DFT results

ωB97M-V/SMD//B3LYP-D4 with no outer waters predicts that aqueous [CoCl4(OH)]²⁻ (trigonal bipyramidal, quintet) has a lowest Co–Cl WBI of 0.26, a highest Wiberg bond index (WBI) between Co and Cl of 0.45 and a Co–OH Wiberg bond index of 0.62.